Calculations on the band of the rock of NH2 bonded to Si (mixed with the rock of CH3 bonded to Si; 2 modes per cell) at the reacting site after the step N-H* + SiMe3(NMe2) → N-SiMe3* + HNMe2 on dimerized Si(100)-(2×1) slab with one Si–NH₂ and one Si–H bond per dimer (all Si–NH₂ on the same side of the row) (slab model with a cell area of 1.2 nm²) with PBEsol (remark: not checked against measurements; the product may have lower forms; rough, from few k-points) yield an infrared intensity per cell, sum of the two in-plane polarizations of 23 km/mol. With scalar-relativistic LDA, we obtain for an isolated pair of neutral V and Pt atoms (lowest electronic state found, relative to the separate atoms) (remark: not checked against measurements; lacks spin-orbit coupling, which matters here) an E_int at R = 1.6 Å of 0.349 eV, an E_int at R = 1.8 Å of -4.276 eV and an E_int at R = 2 Å of -5.570 eV. Calculations on substitutional Hf on the Ge site at the 30° Shockley partial dislocation in Ge (space group Fd-3m) (Burgers vector 1/6⟨112⟩, line along ⟨110⟩, glide plane (111), core structure: glide set, with its core atoms paired along the line, one defect per 16.1 Å of line) with HSE06 on r²SCAN geometries (remark: the same calculation in r2SCAN missed its lab check in Si; an electronic state is unsure) yield an E_b to the dislocation (E_b > 0 attractive), E_F − E_VBM = 0.11 eV of 1.11 eV and an E_b to the dislocation (E_b > 0 attractive), E_F − E_VBM = 0.61 eV of 1.11 eV. Calculations on the reaction Ge2H6 → Ge2H5* + H* (with the H going to the surface's O, opening one of the surface's Si-O bonds) on dried amorphous SiO2, with strained, exposed Si and 1.4 free OH per nm² (1.45 nm² cell) with rev-vdW-DF2//r²SCAN+rVV10 (remark: not checked against measurements; one patch of a glass that a learned potential made; the slab has a lower form) yield a ΔE_rxn (separated reactants → adsorbed products) of -1.22 eV. Calculations on the SiCN cluster model Si(NH₂)₃-CH₂SiH₃ in the intermediate state of its Si–C bond-breaking reaction with OH⁻ in water (3 further explicit waters, etchant at 1 mol/L, associative path; at this point: adduct) with B3LYP-D4/C-PCM yield a length of the Si–C bond to the leaving group of 1.918 angstrom, a new-bond length d(Si–O) of 1.826 angstrom and a new bond–leaving group bond angle of 93 degrees. With RPBE on r²SCAN geometries, we obtain for Au dissolved in MoSi₂ (space group I4/mmm) (rich limits from the elemental reference phases or the onset of spontaneous vacancy formation, neglecting secondary compound phases) (remark: not checked against measurements; may not be converged with the cell's size; this route is in doubt) an activation energy for interstitial diffusion at equilibrium under Mo-rich conditions, referenced to the most stable site of 5.06 eV and an activation energy for interstitial diffusion at equilibrium under Si-rich conditions, referenced to the most stable site of 4.53 eV. With rev-vdW-DF2//r²SCAN+rVV10, we obtain for the reaction [C6H15O3Si]* + Ru(PhEt)(Et-chd) → [C6H15O3Si]Ru(PhEt)* + Et-chd (Ru(PhEt)(Et-chd) = (1-ethyl-1,4-cyclohexadiene)(ethylbenzene)ruthenium) at a full inhibitor layer of trimethoxy(propyl)silane (bound by Si(nPr)(OMe)3 → SiC6H15O3* + ½ H2; 1.9 per nm²) on bare (0001) face of ruthenium (1.57 nm² periodic slab model) (remark: not checked against measurements; from a constrained structure, not a true saddle; the products lie above the transition state) an E_TS relative to the separated reactants of 1.89 eV. Calculations on the formation of CoO(CO)₂(NO) and N₂ from Co(CO)₂(NO) and N₂O by gas-phase O-atom transfer with PBE0-D3(BJ) on a saddle from the learned potential OrbMol-v2 (remark: not checked against measurements; DFT didn't confirm this saddle; spin-contaminated) yield a singlet TS electronic energy with respect to the isolated reactants of 175.5 kJ mol⁻¹ and a transition-state electronic energy relative to the separated reactants (triplet path, step 2 of 2) of 108.0 kJ/mol. Calculations on an In atom (bonded to 5 O and 1 H; to 6 O without the defect; 1.97 Å from the defect) at an O vacancy holding one H (charge +1; as H on metal; the missing O was bonded to 2 In and 2 Ga; nearest metals Ga at 1.8 Å, In at 2.1 Å, Ga at 2.3 Å, In at 2.5 Å and In at 3.6 Å) in non-crystalline InGaZnO₄ formed by cooling at 270 kelvin per picosecond with LAK on r²SCAN geometries (remark: such values missed their lab check, which had only other elements; a learned potential made the glass) yield a ¹¹⁵In nuclear quadrupole coupling constant (C_Q) of 102 MHz. Calculations on the splitting of surface-bound Ta(NH₃)F₄ into surface-bound TaF₄ and NH₃ on the nitrogen-terminated (10-11) face of the epsilon phase of TaN with harmonic transition-state theory on rev-vdW-DF2 (remark: this method missed its lab check on barriers; the barrier may be too low, as DFT didn't follow the whole path) yield a base-10 logarithm of the forward reaction rate constant in s⁻¹ at 200 °C of 5.5, a base-10 logarithm of the forward reaction rate constant in s⁻¹ at 300 °C of 6.7, a base-10 logarithm of the forward reaction rate constant in s⁻¹ at 400 °C of 7.6 and a log10 of the reverse reaction rate per site in s⁻¹ at unit coverages and 300 °C of 1.7. Calculations on an O self-interstitial (Oᵢ) in rutile SnO₂ (space group P4₂/mnm) (charge +1, spin 1/2, about C1 symmetry, nucleus: O with 1 O at 1.31 Å and 2 Sn at 2.09 to 2.34 Å, part of the defect and with the most spin, mean of 2 alike) with r²SCAN on HSE06 geometries (remark: the sign means little, as η is near 1) yield a ¹⁷O nuclear quadrupole coupling e²Qq/h of -13.7 MHz. Calculations on CH₂NH₂ on the Si-terminated (111) surface of CoSi₂ with optB88-vdW//rev-vdW-DF2 (remark: the same calculation in rev-vdW-DF2 missed its lab check) yield a formation energy relative to CH₄(g), NH₃(g) and H₂(g) of 0.82 eV. Calculations on the gas-phase ion-pair formation e⁻ + SH(OMe) → SH⁻ + OCH3⁺ (rearranged) + e⁻ with PBE0-D3(BJ)//ωB97X-D3(BJ) (remark: not checked against measurements) yield a 0 K thermochemical limit for the reaction of 7.57 eV. With r²SCAN+rVV10, we obtain for an unsupported 2-cation-layer (111) slab cleaved from ferroelectric o-HfO₂ (Pca21) (polar c axis, 45 Å² surface cell with 4 H₂O adsorbed per face and 1 H⁺ moved from the P+ face to the P− face) (remark: not checked against measurements) a γ_surf (mean of both faces, relative to the crystal and free H2O at 0 K) of -0.28 J m-2, a total energy referenced to the bulk monoclinic (P21/c) crystal and isolated H₂O molecules at T = 0 K of -151.8 meV per cation, a polymorph energy of the bulk from which the slab was cut, measured from the monoclinic (P21/c) bulk of 44.8 meV per cation and an energy change per cell on H₂O uptake, relative to the bare film (negative if favourable) of -10.563 eV. Calculations on the H–N complex (Hᵢ–N_O) in HfSiO₄ (space group I4₁/amd) (charge +2, C1 symmetry, local vibrational mode: the 2nd highest of 4, a bend or wag of H across its bond to N) with PBEsol at r²SCAN's lattice yield a harmonic vibrational frequency of 1363 cm^-1. Calculations on the Ne + Sr system (two neutral atoms in free space) (lowest electronic state identified) with scalar-relativistic r²SCAN yield an energy of the highest occupied orbital at an internuclear distance of 1.1 Å of -3.35 eV, an energy of the highest occupied orbital at an internuclear distance of 1.2 Å of -3.33 eV, an energy of the highest occupied orbital at an internuclear distance of 1.3 Å of -3.30 eV, an energy of the highest occupied orbital at an internuclear distance of 1.4 Å of -3.28 eV, an energy of the highest occupied orbital at an internuclear distance of 1.5 Å of -3.27 eV and an energy of the highest occupied orbital at an internuclear distance of 1.6 Å of -3.27 eV. Calculations on an O atom (bonded to 2 In, 1 Ga and 1 Zn; 3.35 Å from the defect) at an O vacancy holding one H (charge +1; as H on metal; the missing O was bonded to 1 In, 1 Ga and 1 Zn; nearest metals Zn at 1.7 Å, In at 2.1 Å, Ga at 2.5 Å, Ga at 3.0 Å and Zn at 3.6 Å) in amorphous In-Ga-Zn oxide (In:Ga:Zn = 2:1:1) with r2SCAN (remark: such values missed their lab check; a learned potential made the glass; includes a lasting rearrangement of the glass) yield a C_Q (e²qQ/h) of ¹⁷O of -2.64 MHz and an electric field gradient asymmetry parameter of 0.39. Calculations on MoOCl₄ + SiH₃N(CH₃)₂ → MoO(N(CH₃)₂)Cl₃ + SiH₃Cl (ligand exchange, gas phase) with r²SCAN-D4//ωB97X-D3(BJ) (remark: not checked against measurements) yield a Δ_rH(298 K) of -78.9 kJ mol⁻¹. With HSE06, we obtain for defect complex of an oxygen vacancy and an added hydrogen atom near the a-SiO₂/a-InGaZnO₄ heterointerface (model 2) (depth in a-SiO₂ = 1.8 Å, relative to interface 2) (remark: one site in one model) a M_tot (spin) for charge state +1 of 0.00 μ_B, a distance from the H atom to its nearest bonded neighbor, Si, in the +1 charge state of 1.466 angstrom and an IAO charge on the hydrogen atom (q = +1) of -0.17 e. With r2SCAN, we obtain for the •Ga≡As3 defect near the HfO₂/GaAs(110) interface (1.0 Å into the GaAs from interface 2, the lower (110) face of GaAs against HfO2, total charge +1, reaction: Ga-H + H on an anion → bare Ga + H2) (remark: one path at one site in one model; the reactants have a lower arrangement; not checked against measurements) an energy of the initial configuration referenced to the lone neutral dangling bond, a free H₂ molecule and a hole at the GaAs VBM of -0.20 eV. Calculations on gaseous WCl2(OH)⁺ (triplet, cation of: dichloro(hydroxo)tungsten) with ωB97X-D3(BJ) (remark: a ground state's spin is unsure) yield a net Hirshfeld charge on the W atom of 0.83 e, a Hirshfeld (stockholder) charge of each Cl atom of 0.04 e, a net Hirshfeld charge of the hydroxide ligand of 0.09 e, a Hirshfeld atomic spin population of tungsten of 1.79, a Hirshfeld spin density on each chlorine atom of 0.10 and a Hirshfeld spin population of the OH ligand of -0.01. Calculations on an interstitial O atom (Oᵢ) in AlN (defect charge +1, spin magnetic moment 1 μ_B) with PBEsol yield an on-site spring constant k_min of oxygen in the most compliant direction of 3.0 eV/Å², an on-site force constant of O along the intermediate principal axis of 20.5 eV/Å² and an on-site IFC of O (stiffest axis) of 37.4 eV/Å². Calculations on the gas-phase DEA reaction WHF + e⁻ → WH + F⁻ with B2GP-PLYP-D3(BJ)//ωB97X-D3(BJ) (remark: not checked against measurements) yield a 0 K thermochemical limit for the reaction of 2.33 eV. Calculations on the reaction Mo((CH3)3CN)2Cl2(g) + 2 AlH3(N(CH3)3)(g) → Mo(s) + 2 AlCl(g) + 3/2 CH3C(CH2)CH3(g) + 2 N(CH3)3(g) + 2 HCN(g) + 5 H2(g) with ωB97M(2) with measured sublimation enthalpies (remark: the same calculation in ωB97M-V missed its lab check) yield a heat of reaction at 298 K (ΔH) of 5.72 eV.